DFT results

[DFT-r2SCAN] PdPtAuIn (space group F4̄3m): lightness (L*) = 79, CIELAB a* (+ red, − green) = 2, CIE b* = 8, C* (CIELAB color) = 8